Computed values

Task: estimate the DFT-r2SCAN result for Y2C3N6 [C2/m, no. 12] (+2.4% biaxial strain in the (001) plane, other dimensions held).
Answer: average nearest-neighbor distance 1.433 angstrom, minimum first-shell coordination distance d_min of C 1.215 angstrom and d_max from C to its first coordination shell 1.245 angstrom